BiSbO4 (space group #115) (under 8 GPa) was studied in DFT (PBE), where its change in volume equals -6.232 %.
In3O4Br (space group P4/mmm) (at 16 GPa) was studied in DFT (PBEsol), where its change in volume equals -16.42 %.
Within DFT (PBE), GaBAs2 (space group #160) (under 6 GPa) is found to have a change in volume of -6.095 %.
Ga4Al2N3P3 (space group #156) (under 6 GPa) was studied in DFT (PBEsol), where its change in volume equals -4.643 %.